Computed values

Task: estimate the diffusion Monte Carlo on cohesion (with LDA's fixed nodes, against r²SCAN) result for γ-BLiO<sub>2</sub>.
Answer: cohesive energy correction ΔE<sub>coh</sub> from diffusion quantum Monte Carlo 0.00 eV atom⁻¹